First-principles data

With r²SCAN+rVV10, we obtain for ZrTiS₄ in P3̄m1 (remark: doubtful: it includes the strain energy of another functional's geometry) a formation enthalpy of -1.69 eV atom⁻¹.